Simulation summary

* gaseous HfI(NMe2), name: (dimethylamido)iodohafnium: ωB97X-D3(BJ) zero-point vibrational energy (ZPVE) 2.251 eV
* gaseous BH3(SMe2)⁺, doublet, cation of: (dimethyl sulfide)trihydridoboron: ωB97X-D3(BJ) zero-point vibrational energy (ZPVE) 2.862 eV